* Mg₃CaK₄F₁₂ (Im3̄m): a learned potential, quasi-harmonic to first order, on a structure that the potential relaxed and DFT didn't mean linear thermal expansion at 300 K by a learned potential 16.7 10⁻⁶/K, mean linear thermal expansion from 300 to 1000 K by a learned potential 18.6 10⁻⁶/K, mean Grüneisen parameter at 300 K by a learned potential 1.32, thermal pressure coefficient at 300 K by a learned potential 3.50 MPa/K, thermal expansion along a at 300 K by a learned potential 16.7 10⁻⁶/K, thermal expansion along b at 300 K by a learned potential 16.7 10⁻⁶/K
* TlGe₂I₅ (I4/mcm): r2SCAN+rVV10 holes' distance to the next band at their edge 0.36 eV, electrons' least distance to the next band, among the states near their edge 0.79 eV, holes' least distance to the next band, among the states near their edge 0.08 eV
* CaSiF₆ (Fm3̄m): HSE06, on the structure from r2SCAN, of the electrons alone refractive index in HSE06 1.323, birefringence in HSE06 0.000
* K₄CO₄ (I4̄): r2SCAN density 2.65 g/cm³, energy above competing phases 187 meV/atom, cohesive energy 3.96 eV/atom
* Ga₂InLi₂ (R3̄m): PBE computed band gap 0.0 eV
* antifluorite K2Se (Fm-3m): r2SCAN computed Kane energy of the transition across the least direct gap 4.82 eV
* half-Heusler MgPdSb (F-43m): r2SCAN energy of formation -0.7 eV/atom
* NdN (Fm3̄m), temperature: 600, doping: 20: r2SCAN (remark: 4f levels left out) computed band gap with spin-orbit coupling, negative for an overlap 0.10 eV